Computed values

harmonic transition-state theory on RPBE//rev-vdW-DF2 run on elementary step RhF* + H* ⟶ Rh* + HF* on Al/Rh-terminated RhAl(110) (remark: the saddle is only one stage's, and another may be higher; DFT didn't follow the whole path) finished: log10 of the forward rate coefficient in s⁻¹ per surface site at 200 °C, for unit coverages of the reactants = 6.1, log10 of the forward rate coefficient in s⁻¹ per surface site at 300 °C, for unit coverages of the reactants = 7.3, log10 of the forward rate coefficient in s⁻¹ per surface site at 400 °C, for unit coverages of the reactants = 8.1, log10 of the reverse rate constant in s⁻¹ at 300 °C, per site at unit coverages = 9.8
RPBE//rev-vdW-DF2 run on reaction AlCpCl2* → AlCpCl* + Cl* on Al/Ir-terminated IrAl(110) (remark: this method puts whole depositions too far uphill) finished: reaction energy with each species adsorbed separately = -0.01 eV
PBE0-D3(BJ)//ωB97X-D3(BJ) run on gas-phase dissociative ionization e⁻ + W(CO)4(SMe2) → W(CO)3(SMe2) + CO⁺ + 2 e⁻ (remark: not checked against measurements) finished: thermodynamic threshold (T = 0 K) = 16.09 eV
PBEsol ΔSCF on r²SCAN+rVV10 geometries run on bare RuAl(110) surface, N atom (bonded to 2 C and Hf) of intact adsorbed HfCp(NMe2)3, θ = 1.00 nm⁻² (remark: not checked against measurements; partly dissociated, with a bond stretched by over 18%; at best metastable, as a reacted form is lower; the hole is probably overscreened in this small cell; a charge-transfer final state, so the main line may lie higher) finished: ΔBE(N 1s) vs. N bonded to 2 C and Hf in HfCp(NMe2)3(g) (adsorbate-free surface work function added) = -0.06 eV
DD-PBE0 on HSE06 geometries run on 4H-SiC, F_i-N_C associate, 4H polytype, charge +1, spin 1/2, on the quasi-cubic site of C, about Cs symmetry, nucleus: Si with 1 N at 1.79 Å and 3 C at 1.86 to 1.88 Å, 1.79 Å from the atom with the most spin, mean of 2 alike (remark: this charge is never the stable one; the isotropic part lacks core polarization) finished: A_iso(²⁹Si) = 8.65 MHz, silicon-29 dipolar hyperfine coupling constant (A∥ − A_iso)/2 = -1.06 MHz
r²SCAN+rVV10 run on Hf(OEt)4 adsorbed on bare Cu(111), adsorbed as the whole molecule, 0.67 per square nanometre finished: shortest Hf_ads–Cu_surf bond distance = 2.88 Å, shortest O_ads–Cu_surf bond distance = 2.01 Å, largest Hf-O bond length change upon adsorption = 0.149 Å, largest C-O bond length change upon adsorption = 0.032 Å
B2GP-PLYP-D3(BJ)//ωB97X-D3(BJ) run on the gas-phase dissociative electron attachment e⁻ + GaMe2(NHtBu) → GaMe(NHtBu) + CH3⁻ (remark: not checked against measurements) finished: thermodynamic threshold (T = 0 K) = 3.24 eV
scalar-relativistic PBE0 run on isolated neutral K–Ti atom pair, classical trajectories on the repulsive branch of the lowest potential curve found, at the stated c.m. energy (remark: not checked against measurements) finished: momentum transfer cross-section σmt at a collision energy of 100 eV = 3.45 Å², momentum transfer cross-section σmt at a collision energy of 300 eV = 1.96 Å², momentum transfer cross-section σmt at a collision energy of 1000 eV = 0.956 Å², momentum transfer cross-section σmt at a collision energy of 3000 eV = 0.433 Å²
r²SCAN run on ZnSe (F-43m), slip by 1/2[1-10] on (111), in the shuffle set, under 3% tensile strain along the plane's normal, counting the work against that constant stress (remark: not checked against measurements) finished: unstable SFE with out-of-plane relaxation only = 840 mJ/m², normalised shear displacement at the peak of the γ-line, out-of-plane relaxation only = 0.5, τ_max (relaxed only along the normal) = 7.00 GPa
GGA-PBEsol run on the Σ43 (761)[-111] symmetric tilt grain boundary in fcc Ir (remark: the same calculation in r2SCAN missed its lab check; may depend on the cell's size) finished: γGB = 1.814 J/m²
B2GP-PLYP-D3(BJ)//ωB97X-D3(BJ) run on O⁻ + ReF2⁺ ion-pair channel of gas-phase ReOF2 under electron impact (remark: not checked against measurements) finished: thermodynamic threshold (T = 0 K) = 14.77 eV
CCSD(T)//ωB97X-D3(BJ) run on formation of the Te(SH)⁺/SH⁻ ion pair in electron collisions with free Te(SH)2 molecules (remark: not checked against measurements; a ground state's spin is unsure) finished: thermodynamic threshold (T = 0 K) = 8.40 eV
HSE06 ΔSCF on r²SCAN geometries run on amorphous InGaZnO4 of low density (5.24 g/cm³), Zn atom (with a share of the trapped electrons; neighbours O at 1.95, 1.97 and 1.99 Å; nearest metal Ga at 2.44 Å; 1.52 Å from the defect) at an O vacancy (charge 0; the missing O was bonded to 2 Ga and 1 Zn; nearest metals Zn at 1.5 Å, Ga at 1.5 Å, Ga at 2.6 Å, In at 3.3 Å and In at 3.8 Å) (remark: not checked against measurements; a learned potential made the glass; includes a lasting rearrangement of the glass) finished: Zn 2p core-level shift (CLS) from the mean Zn binding energy in the pristine film = -0.54 eV
HSE run on HfO2/SiO2 (La-doped) on Si(001), Si atom (bonded to 4 O at 1.59 to 1.66 Å; 1.7 Å into the amorphous SiO2 from the SiO2/HfO2 interface nearest the channel's lower face) in a stack (remark: one small model of the interface) finished: ground-state intrinsic atomic orbital (IAO) charge on the silicon atom = 1.83 e
rev-vdW-DF2 run on Rh(Me-amd)(CO) adsorbed on Rh(111), Me-amd: N,N'-dimethylacetamidinate finished: shortest adsorbate-surface Rh-Rh bond length = 2.46 Å, smallest bond length between N of the adsorbate and Rh of the surface = 2.06 Å, smallest bond length between C of the adsorbate and Rh of the surface = 1.98 Å, length of the longest C-N bond within the adsorbed species = 1.49 Å, C-C bond length of the adsorbed species = 1.51 Å, Rh-N bond length of the adsorbed species = 2.16 Å
r²SCAN on r²SCAN+rVV10 geometries run on hydroxylated α-cristobalite SiO2(101) (single silanols, 4.9 OH/nm²), adsorbed product of the step O-HfCl3* + NH3 → O-HfCl2(NH2)* + HCl (earlier: HfCl4 binds at O-H and loses Cl as HCl), θ = 0.61 nm⁻² (remark: the product may have lower forms) finished: ΔE_vac relative to the adsorbate-free surface = 0.17 eV